Calculated properties

1. tetragonal NiErBC (P4/nmm, #129), (001) slab: RPBE (remark: on (001), nearest to C and Er) dissociation barrier of adsorbed CO (RPBE) 1.13 eV, dissociative adsorption barrier of gas-phase CO (RPBE) 0.21 eV, dissociative chemisorption energy of CO with fragments on neighbouring sites at the RPBE level 0.11 eV, DFT-RPBE transition state energy for dissociative chemisorption of CO 0.21 eV
2. hexagonal AlMgB₄ (P6/mmm, #191): PET-OMat, on slabs that it relaxed and DFT didn't mean surface energy γ of the equilibrium morphology, with slab geometries optimised by an ML potential alone 1.80 J/m^2, A_hkl/A_total of the dominant {hkl} form in the Wulff construction (MLIP-only slab relaxation) 48 %, flatness of the Wulff construction from ML-relaxed slabs without DFT relaxation 1.48, Wulff shape elongation (slabs relaxed with an MLIP only) 1, Wulff shape sphericity from slabs relaxed only with a machine-learned potential 0.93
3. orthorhombic LaB₃O₆ (Pca2₁, #29): DFT-r2SCAN STH binding energy 1.14 eV, depth of the in-gap state of the self-trapped hole 2.86 eV
4. tetragonal CdPd₂Dy₂ (P4/mbm, #127): DFT-r2SCAN formation energy -0.85 eV per atom
5. orthorhombic Ge₃Re₄Se₆ (Imm2, #44): r²SCAN+rVV10 formation energy -0.19 eV per atom
6. rhombohedral SmTlSe₂ (R3̄m, #166): r²SCAN+rVV10 (remark: 4f moments left out) magnetization M 0.00 μB per atom
7. rhombohedral Gd₃O₄Cl (R3̄m, #166): DFT-r2SCAN calculated min. direct gap 3.79 eV
8. tetragonal PdIrCaSi₂ (I4̄m2, #119), (001) slab: DFT-r2SCAN specific surface energy 1.29 J/m^2
9. GeH2(OEt)2, 200 °C: PBE-D3 reaction energy on oxide -0.11 eV, log10 of the selectivity toward oxide 1.05, base-10 logarithm of the exposure in Pa·s needed to coat the hole 5.61, log10 of the fractional coverage θ on the less reactive surface -0.62
10. TaMo7N12 (Cm): DFT-r2SCAN formation energy -0.56 eV per atom
11. orthorhombic GaAcGe (Imma, #74): DFT-r2SCAN density ρ 7.93 g cm⁻³, E_hull (compound itself excluded from the hull) 8 meV per atom, cohesive energy Ec 4.19 eV per atom, N(EF) 0.25 per eV per atom
12. monoclinic AlLi₃Te₃ (Pm, #6): DFT-r2SCAN density ρ 3.81 g cm⁻³, E_hull (compound itself excluded from the hull) 42 meV per atom, cohesive energy Ec 3.12 eV per atom